Simulation summary

formula; symmetry; system; method; remark; strain normal to the (001) plane [%]
RbGaO2; Fd-3m, #227; (001) biaxial strain, ε = -1%; DFT-PBEsol; doubtful; 1.694